Task: estimate the HSE06 result for a Gd-on-Zr substitution in zirconium dioxide (Pca2$_1$).
Answer: shortest Gd–O separation, defect charge +1 2.14 angstrom, Gd dopant offset from the lattice site at q = +1 0.25 angstrom, shortest Gd–O separation, defect charge -1 2.19 angstrom and Gd dopant offset from the lattice site at q = -1 0.06 angstrom

Task: estimate the HSE06 result for a Gd-on-Si substitution in zircon-type ZrSiO$_4$.
Answer: shortest Gd–O separation, defect charge 0 2.05 angstrom, Gd dopant offset from the lattice site at q = 0 0.62 angstrom, shortest Gd–O separation, defect charge -1 2.07 angstrom and Gd dopant offset from the lattice site at q = -1 0.68 angstrom